Ag$_2$MgBaSi (space group I$\bar{4}$m2) by r2SCAN meta-GGA -> lowest q = 0 optical phonon frequency ν$_{opt}$ (minus sign if imaginary) 60.24 cm-1